Calculated properties

When CdZnO₂ (P3m1) (-0.5% strain applied along the [1-100] axis) is calculated with r2SCAN, the elastic strain energy is 0.088 meV/atom and the uniaxial stress (tension positive) is -0.382 GPa. We ran PBEsol on chalcopyrite magnesium silicon nitride (+2.4% biaxial strain parallel to (001)) and found that its elastic strain energy is 5.532 meV/atom and its average in-plane stress (tensile positive) is 3.527 GPa. When Hf2Si (I4/mcm) (+1.5% uniaxial strain along [100]) is calculated with PET-OMat-S (machine-learned potential), the elastic strain energy is 2.333 meV/atom and the uniaxial stress (tension positive) is 2.729 GPa. We ran PBEsol on monoclinic Nb₁₂WO₃₃ (-1% biaxial strain parallel to (100)) and found that its elastic strain energy is 2.356 meV/atom and its average in-plane stress (tensile positive) is -2.510 GPa. When KClF₆ (R-3m) (+0.8% biaxial strain parallel to (11-20)) is calculated with PBEsol, the elastic strain energy is -0.218 meV/atom and the average in-plane stress (tensile positive) is 0.245 GPa. When Hg3Zn3SSe5 (P3m1) (+3.6% biaxial strain in the (0001) plane, other dimensions held) is calculated with r2SCAN, the elastic strain energy is 23.44 meV/atom and the average in-plane stress (tensile positive) is 3.838 GPa. We ran r2SCAN on Bi2O3 (P31c) (-1.2% biaxial strain in the (0001) plane) and found that its elastic strain energy is 2.293 meV/atom and its average in-plane stress (tensile positive) is -1.582 GPa. When Hf₅Ga₂C₃ (R-3m) (+0.8% biaxial strain parallel to (10-10)) is calculated with MACE-MPA-0 (machine-learned potential), the elastic strain energy is 1.662 meV/atom and the average in-plane stress (tensile positive) is 2.092 GPa.